DFT results

- NbSe<sub>2</sub> (space group R-3m): HSEsol computed band gap E<sub>g</sub> 0.0 eV; vs measured: NbSe2 (trigonal prismatic polymorph): band gap 0 eV (a metal, no gap)
- YZrPSe (space group R3m): HISS N(E) within ~0.2 eV of E<sub>F</sub> 0.195 states/eV per atom, Fermi velocity averaged over the Fermi surface 4.178 10⁵ m/s